Simulation summary

| Crystal | Symmetry | Case | Theory | Remark | Result |
|---|---|---|---|---|---|
| an extra Mg atom in amorphous CaMgSi2O6 | - | charge 0, mean over cells' lowest sites | r2SCAN | this method missed its lab check; a learned potential made the glass | distance from Mg to its nearest atom 2.00 Å |
| C1 Si1 | P63mc, hexagonal | magnesium replacing silicon at the carbon-core 90° Shockley partial basal dislocation, 4H polytype, Burgers vector 1/3⟨1-100⟩, line along ⟨11-20⟩, glide plane (0001), core structure: glide set, with the double-period reconstruction, one defect per 12.3 Å of line | r2SCAN | - | distance from Mg to its nearest atom (in the bulk, charge -2) 2.08 Å; Löwdin charge of Mg (in the bulk, charge -2) 1.58 e |